Computed values

With DFT (r2SCAN), we obtain for RbCaAlF6 [Imma] an atomic volume of 15 A^3/atom. Calculations on ordered Sc0.5Al0.5N [R-3m] with DFT (r2SCAN) yield a calculated energy band gap of 1.2 eV. With DFT (r2SCAN), we obtain for BCrNi [Pnma] an atomic volume of 9 A^3/atom. Calculations on double perovskite Ca2O6ScTa with DFT (r2SCAN) yield an E_f of -3.5 eV per atom.